HSE06 on r²SCAN+rVV10 geometries run on calcium- and hafnium-codoped wurtzite AlN, with 8.33% and 8.33% of cation sites occupied, respectively, (0001) layer biaxially strained by -1%, one Al40Ca4Hf4N48 quasirandom cell, no configurational averaging (remark: this method missed its lab check) finished: calculated band gap (counting any defect levels) = 3.68 eV
DFT (PBEsol) run on polar orthorhombic ZrO2 (space group 29) with cation-site Mg at 3.12% and compensating O vacancies on 1.56% of the O sublattice, in-plane cell vectors of the polar phase's (001) plane scaled by -3% biaxial strain, own orientation of lowest energy, one special quasi-random Zr31MgO63 cell (remark: not checked against measurements) finished: calculated band gap (counting any defect levels) = 3.64 eV
DFT (PBEsol) run on tetragonal (P42/nmc) ZrO2 with Al on 3.12% of the cation sites and F on 1.56% of the anion sites, stress-free, one quasi-random Zr31AlO63F cell (remark: not checked against measurements) finished: calculated band gap (counting any defect levels) = 4.02 eV
DFT (PBEsol) run on anatase-phase TiO2 with 1 N substituted for O and 1 H inserted interstitially in a cell of 8 formula units, most stable configuration found, cell and ions fully relaxed, Cm symmetry (remark: not checked against measurements) finished: calculated band gap = 1.95 eV
DFT-LDA run on stack of α-In2Se3-type In2S3 (fourfold side up), α-In2Se3-type In2S3 (fourfold side up) and α-In2Se3-type In2S3 (fourfold side down) (bottom to top) in AcBbA BaCcB CaAbC stacking, site order: bottom to top, uppercase = anion (remark: not checked against measurements; rough, as the gap is nearly or fully closed; a negative gap means that bands overlap) finished: calculated band gap = -0.04 eV
HSE06 on r²SCAN+rVV10 geometries run on magnesium- and silicon-codoped wurtzite GaN, with 12.5% and 12.5% of cation sites occupied, respectively, σ = 0, single SQS configuration, Ga36Mg6Si6N48 (remark: this method missed its lab check) finished: calculated band gap (counting any defect levels) = 2.98 eV
r²SCAN+rVV10 run on h-BN-like AlN with 18.8% Hf and 6.25% compensating vacancies on the cation sublattice, constrained to be planar, σ = 0, single SQS configuration, Al36Hf9N48 (remark: the same calculation in HSE06 missed its lab check) finished: calculated band gap (counting any defect levels) = 2.34 eV
HSE06 on r²SCAN+rVV10 geometries run on tetragonal (P42/nmc) HfO2:Ta,N with Ta at a cation-site fraction of 3.12% and N at an anion-site fraction of 1.56%, σ = 0, single SQS configuration, Hf31TaO63N (remark: not checked against measurements; the tetragonal cell is distorted, and is tetragonal only on average) finished: calculated band gap (counting any defect levels) = 5.49 eV
DFT (PBEsol) run on Ca-doped antipolar orthorhombic Pbca HfO2 with 3.12% Ca on the cation sites and 1.56% charge-compensating O vacancies on the O sites, in-plane cell vectors of the polar phase's (111) plane scaled by +1% biaxial strain, own orientation of lowest energy, one special quasi-random Hf31CaO63 cell (remark: not checked against measurements) finished: calculated band gap (counting any defect levels) = 3.91 eV
DFT (PBEsol) run on Sc-doped monoclinic HfO2 (P21/c) with Sc on 12.5% of cation sites and charge-compensating vacancies on 3.12% of O sites, in-plane cell vectors of the polar phase's (111) plane scaled by +2% biaxial strain, own orientation of lowest energy, one special quasi-random Hf28Sc4O62 cell (remark: not checked against measurements) finished: calculated band gap (counting any defect levels) = 3.62 eV
HSE06 hybrid DFT run on La,Ga-codoped t-Hf0.5Zr0.5O2 (P42/nmc) with 3.12% La and 3.12% Ga on the cation sublattice and 1.56% of O sites vacant for charge compensation, σ = 0, single SQS configuration, Hf15Zr15LaGaO63 (remark: not checked against measurements; the tetragonal cell is distorted, and is tetragonal only on average) finished: calculated band gap (counting any defect levels) = 5.78 eV
DFT-LDA run on 12.5 cat.% Al-doped monoclinic (P21/c) HfO2 with charge-compensating vacancies on 3.12% of the oxygen sites and the dopants filling consecutive cation planes perpendicular to the c axis of the polar phase, unstrained Hf28Al4O62 supercell (remark: not checked against measurements) finished: calculated band gap (counting any defect levels) = 4.10 eV
HSE06 on r²SCAN+rVV10 geometries run on AbA-BaB-stacked bilayer of Janus H-MoSTe (Te-Mo-S, bottom to top) on MoSe2, stacking listed bottom to top, anions in uppercase, layers strained to a common in-plane lattice constant (remark: not checked against measurements) finished: calculated band gap = 0.95 eV
HSE06 hybrid DFT run on polar o-ZrO2 co-doped on the cation sublattice with Ba (6.25%) and W (6.25%), σ = 0, single SQS configuration, Zr28Ba2W2O64 (remark: not checked against measurements; the polar phase is strongly distorted) finished: calculated band gap (counting any defect levels) = 4.20 eV
HSE06 on r²SCAN+rVV10 geometries run on polar o-ZrO2 with 6.25% of the cations replaced by Ge, (001) epitaxial film, -1% biaxial strain, alloy modeled by one Zr30Ge2O64 SQS, polarization reversal of 32 formula units along the lowest path found without constraints finished: calculated band gap (at the transition state) = 5.58 eV
HSE06 on r²SCAN+rVV10 geometries run on GaN in the flat-layer P6_3/mmc-type hexagonal structure (planarity imposed), 50% of cation sites occupied by Sc, epitaxially strained to the (0001) plane of the wurtzite phase at -3% biaxial strain, single Ga24Sc24N48 SQS (remark: this method missed its lab check) finished: calculated band gap (counting any defect levels) = 2.82 eV
DFT (PBEsol) run on La,Si-codoped t-Hf0.5Zr0.5O2 (P42/nmc) with 12.5% La and 6.25% Si on the cation sublattice and 3.12% of O sites vacant for charge compensation, σ = 0, single SQS configuration, Hf13Zr13La4Si2O62 (remark: not checked against measurements; the tetragonal cell is distorted, and is tetragonal only on average) finished: calculated band gap (counting any defect levels) = 3.84 eV
DFT (PBEsol) run on Al0.67Sc0.33N in the flat-layer P6_3/mmc-type hexagonal structure (planarity imposed), 12.5% of cation sites occupied by La, σ = 0, single SQS configuration, Al26Sc16La6N48 (remark: the same calculation in HSE06 missed its lab check) finished: calculated band gap (counting any defect levels) = 1.27 eV
HSE06 hybrid DFT run on Tb-doped tetragonal (P42/nmc) Hf0.5Zr0.5O2 with Tb on 12.5% of cation sites and compensating vacancies on 3.12% of O sites, σ = 0, single SQS configuration, Hf14Zr14Tb4O62 (remark: not checked against measurements; the tetragonal cell is distorted, and is tetragonal only on average; nearer to cubic than to tetragonal; 4f levels left out) finished: calculated band gap (counting any defect levels) = 5.64 eV
DFT (PBEsol) run on wurtzite Al0.67Sc0.33N with Gd on 4.17% of the cation sites, stress-free, one quasi-random Al30Sc16Gd2N48 cell (remark: the same calculation in HSE06 missed its lab check; 4f levels left out) finished: calculated band gap (counting any defect levels) = 3.15 eV
HSE06 on r²SCAN+rVV10 geometries run on Sr-doped antipolar orthorhombic Pbca ZrO2 with 3.12% Sr on the cation sites and 1.56% charge-compensating O vacancies on the O sites, in-plane cell vectors of the polar phase's (001) plane scaled by -1% biaxial strain, own orientation of lowest energy, one special quasi-random Zr31SrO63 cell (remark: not checked against measurements) finished: calculated band gap (counting any defect levels) = 5.36 eV
HSE06 on r²SCAN+rVV10 geometries run on B-substituted wurtzite AlN (8.33% cation-site substitution), (0001) epitaxial film, +3% biaxial strain, alloy modeled by one Al44B4N48 SQS, polarization reversal of 48 formula units along the lowest path found without constraints finished: calculated band gap (at the transition state) = 4.72 eV
r2SCAN meta-GGA run on zinc blende AlN co-doped with 12.5% Mg and 4.17% Mo on the cation sites, σ = 0, single SQS configuration, Al40Mg6Mo2N48 (remark: the same calculation in HSE06 missed its lab check) finished: calculated band gap (counting any defect levels) = 0.74 eV
DFT (PBEsol) run on tetragonal (P42/nmc) HfO2:V,N with V at a cation-site fraction of 12.5% and N at an anion-site fraction of 6.25%, σ = 0, single SQS configuration, Hf28V4O60N4 (remark: not checked against measurements; the tetragonal cell is distorted, and is tetragonal only on average) finished: calculated band gap (counting any defect levels) = 2.15 eV
HSE06 on r²SCAN+rVV10 geometries run on Gd-substituted wurtzite GaN (16.7% cation-site substitution), uniform switching path through layered-hexagonal, (0001) film, ε_biax = -1%, one quasirandom Ga40Gd8N48 cell (remark: 4f levels left out) finished: calculated band gap (at the transition state) = 2.83 eV
rev-vdW-DF2 with spin-orbit coupling run on a 4-layer stack of WSe2 in AbA BcB CbC BaB stacking, sites lettered from the bottom, anions in capitals (remark: not checked against measurements) finished: calculated band gap = 0.96 eV
HSE06 on r²SCAN+rVV10 geometries run on polar orthorhombic Hf0.5Zr0.5O2 (space group 29) with cation-site Gd at 6.25% and compensating O vacancies on 1.56% of the O sublattice, (111) thin film, in-plane biaxial strain -3%, one Hf15Zr15Gd2O63 quasirandom supercell, homogeneous ferroelectric switching with the path passing through the tetragonal polymorph (remark: 4f levels left out) finished: calculated band gap (at the transition state) = 5.14 eV
HSE06 hybrid DFT run on tetragonal (P42/nmc) ZrO2 co-doped with 6.25 at.% Ba and 6.25 at.% Mo (cation basis), σ = 0, single SQS configuration, Zr28Ba2Mo2O64 (remark: not checked against measurements; the tetragonal cell is distorted, and is tetragonal only on average) finished: calculated band gap (counting any defect levels) = 3.83 eV
r2SCAN meta-GGA run on layered hexagonal AlN alloyed with Mg and Hf (12.5% and 12.5% of the cation sublattice, respectively), flat layers imposed, σ = 0, single SQS configuration, Al36Mg6Hf6N48 (remark: the same calculation in HSE06 missed its lab check) finished: calculated band gap (counting any defect levels) = 2.23 eV
DFT (PBEsol) run on Hf0.5Zr0.5O2 (polar orthorhombic, Pca2_1) co-doped with Gd on 6.25% and Ga on 6.25% of cation sites, with charge-compensating vacancies on 3.12% of the O sublattice, σ = 0, single SQS configuration, Hf14Zr14Gd2Ga2O62 (remark: not checked against measurements; 4f levels left out) finished: calculated band gap (counting any defect levels) = 3.72 eV
HSE06 on r²SCAN+rVV10 geometries run on wurtzite Al0.67Sc0.33N with Ga on 16.7% of the cation sites, (0001) film at +2% biaxial strain, one quasi-random Al24Sc16Ga8N48 cell (remark: this method missed its lab check) finished: calculated band gap (counting any defect levels) = 4.08 eV
HSE06 on r²SCAN+rVV10 geometries run on rock-salt MgO with 8 Be for Mg in 16 formula units, one quasi-random cell, stress-free, space group P1 (remark: not checked against measurements; the rock-salt cell is probably only metastable) finished: calculated band gap = 6.18 eV